Simulation summary

ordered In$_{0.25}$Ga$_{0.25}$Al$_{0.5}$N (100) surface [I$\bar{4}$], 6.8 Å slab / r2SCAN+D3(BJ)-ATM / surface energy γ: 3.06 J m-2
TiSi [Cmmm], (100) surface, 10.8 Å film / PBE (remark: doubtful: it includes the strain energy of another functional's geometry) / surface energy γ: 1.44 J m-2
ordered In$_{0.5}$Ga$_{0.5}$As (010) surface [Cm], 6.2 Å slab / PBEsol / surface energy γ: 0.63 J m-2
InSn (10$\bar{1}$0) surface [P6$_{3}$/mmc], 8.0 Å slab / r2SCAN / surface energy γ: 0.41 J m-2
HfNi$_{4}$As$_{2}$ (001) surface [P4$_{2}$/mnm], 9.4 Å slab / r2SCAN+rVV10 (remark: doubtful: it includes the strain energy of another functional's geometry) / surface energy γ: 2.00 J m-2
CaMnSi [P4/nmm], (100) surface, 9.8 Å film / PBE / surface energy γ: 1.23 J m-2
ordered PtGe$_{0.5}$Si$_{0.5}$ (010) surface [Pmc2$_{1}$], 12.2 Å slab / PBE / surface energy γ: 1.59 J m-2
Zr$_{3}$Te$_{2}$S (10$\bar{1}$0) surface [R32], 7.4 Å slab / PBEsol (remark: doubtful: it includes the strain energy of another functional's geometry) / surface energy γ: 1.20 J m-2
CoPtSi$_{2}$ (010) surface [Pmc2$_{1}$], 11.8 Å slab / PBEsol / surface energy γ: 2.36 J m-2
face-centered cubic iridium (110) surface, 8.2 Å slab / revPBE (remark: doubtful: it includes the strain energy of another functional's geometry) / surface energy γ: 2.65 J m-2
Ag$_{3}$Sn (100) surface [Pmmn], 7.2 Å slab / PET-OMAD-S (machine-learned potential) / surface energy γ: 0.77 J m-2
Ag3In [P-6m2], (11-20) surface, 4.6 Å film / PBE / surface energy γ: 0.65 J m-2
MgCu$_{3}$ (11$\bar{2}$0) surface [R$\bar{3}$m], 6.8 Å slab / PBEsol / surface energy γ: 1.11 J m-2
Pb$_{6}$SSe$_{2}$Te$_{3}$ (010) surface [C2/m], 13.2 Å slab / PET-OMat-S (machine-learned potential) / surface energy γ: 0.23 J m-2
RuRhO$_{4}$ (001) surface [P2$_{1}$/c], 5.1 Å slab / PBE / surface energy γ: 1.21 J m-2
HfWN2 [P-6m2], (11-20) surface, 5.9 Å film / PBE / surface energy γ: 2.35 J m-2
NiW (110) surface [P4/mmm], 11.2 Å slab / PBEsol / surface energy γ: 3.07 J m-2
TiW (001) surface [P2$_{1}$/m], 5.1 Å slab / EAM (force field) / surface energy γ: 1.61 J m-2
Ga$_{3}$P$_{2}$As (010) surface [Cm], 17.5 Å slab / PBE+D3(BJ) (remark: doubtful: it includes the strain energy of another functional's geometry) / surface energy γ: 0.92 J m-2
TiVSi$_{4}$ (010) surface [P2$_{1}$/m], 7.1 Å slab / LDA (remark: doubtful: it includes the strain energy of another functional's geometry) / surface energy γ: 1.91 J m-2
ZrO2 [P42/nmc], (100) surface, 3.6 Å film / LDA / surface energy γ: 1.16 J m-2; vs experimental value: ZrO2 (tetragonal, P42/nmc): mean surface energy 0.9 J/m² (powder, nanostructure, surface enthalpy, nanocrystalline, area from XRD crystallite size, oxide melt solution calorimetry)
SrBi2O6 [P-31m], (11-20) surface, 11.1 Å film / LDA (remark: doubtful: it includes the strain energy of another functional's geometry) / surface energy γ: 1.19 J m-2
NaAuSe (11$\bar{2}$0) surface [P6$_{3}$/mmc], 8.8 Å slab / PBEsol / surface energy γ: 0.16 J m-2
S-MgCuAl$_{2}$ (001) surface, 10.6 Å slab / PBEsol / surface energy γ: 1.58 J m-2
beta-NaFeO2-type zinc germanium nitride (100) surface, 8.2 Å slab / MACE-MPA-0 (machine-learned potential) / surface energy γ: 1.50 J m-2
ordered W$_{0.5}$Mo$_{0.5}$ (010) surface [Cmmm], 13.4 Å slab / PBEsol / surface energy γ: 3.35 J m-2
In3GaP4 [R3m], (11-20) surface, 8.2 Å film / PBEsol / surface energy γ: 0.67 J m-2
rhombohedral perovskite LAO (11$\bar{2}$0) surface, 5.4 Å slab / PBEsol / surface energy γ: 1.29 J m-2
alumotantite (aluminium tantalate), (010) face, 16.9 Å slab / MACE-MPA-0 (machine-learned potential) / surface energy γ: 1.06 J m-2
wurtzite aluminum nitride (10$\bar{1}$0) surface, 16.2 Å slab / LDA / surface energy γ: 2.49 J m-2
potassium hexafluoroplatinate(IV) (K$_{2}$PtF$_{6}$) [P$\bar{3}$m1], (10$\bar{1}$0) face, 10.2 Å slab / PET-MAD-S 1.6 (machine-learned potential) / surface energy γ: 0.28 J m-2
ordered Sn$_{0.5}$Si$_{0.5}$C (110) surface [I$\bar{4}$2d], 10.1 Å slab / rev-vdW-DF2 (remark: doubtful: it includes the strain energy of another functional's geometry) / surface energy γ: 2.57 J m-2